Computed values

Formula & System & Theory & Remark & Result \\
\hline
unsupported (101) nanosheet comprising 8 cationic layers of orthorhombic Pca21-Hf0.5Zr0.5O2 & polar axis c, Hf and Zr in alternate planes, with 1 × (O replaced by N on the positive face and H⁺ added on the negative face) per 37 Å² cell & one-shot HSE06 on r2SCAN+rVV10 orbitals and geometries & this method missed its lab check; sensitive to the arrangement of H; the k-mesh can miss a band edge & IP (bulk VBM, P⁺ surface) 7.19 eV; bulk-referenced ionization potential of the negatively polarized surface 6.80 eV \\
t-ZrO2 (110) slab in vacuum (P42/nmc, 6 cation layers) & indexing cell 3.6 Å × 3.6 Å × 5.2 Å, HCl uptake of 1 per 26 Å² per side & one-shot HSE06 on r2SCAN+rVV10 orbitals and geometries & not checked against measurements; the film left that phase as it relaxed, and what it became depends on the search; sensitive to the arrangement of H; the k-mesh can miss a band edge & ionisation potential averaged over the two faces 8.57 eV; electron affinity χ (two-surface average) 3.57 eV; calculated VBM–CBM gap (counting any surface states) 5.00 eV \\
vacuum-separated HfO2 (111) slab containing 3 cation layers and constructed from the monoclinic structure (space group P21/c) & F substituted for O at 2 F per O, 4 O replaced per 49 Å² on each face & r2SCAN+rVV10 & the same calculation in HSE06 missed its lab check; the k-mesh can miss a band edge & average bulk-referenced IP of the two surfaces 9.75 eV \\
free-standing (0001) film of 6 cation layers cut from hexagonal (P-3m1) La2O3 & indexed with a = 3.9 Å, b = 3.9 Å, c = 6.1 Å, no adsorbates & r2SCAN+rVV10 & the same calculation in HSE06 missed its lab check; the k-mesh can miss a band edge & average bulk-referenced IP of the two surfaces 5.66 eV \\
isolated slab of 3 cation layers cleaved from bulk rutile TiO2 (P42/mnm) along the (110) plane & clean surface & one-shot HSE06 on r2SCAN+rVV10 orbitals and geometries & not checked against measurements; the k-mesh can miss a band edge & ionisation potential averaged over the two faces 8.40 eV \\
free-standing (110) film of 3 cation layers cut from zinc blende (F-43m) ZnO & indexed with a = 4.5 Å, b = 4.5 Å, c = 4.5 Å, no adsorbates & r2SCAN+rVV10 & not checked against measurements; the k-mesh can miss a band edge & ionisation potential averaged over the two faces 5.94 eV; electron affinity χ (two-surface average) 4.16 eV; calculated VBM–CBM gap (counting any surface states) 1.78 eV \\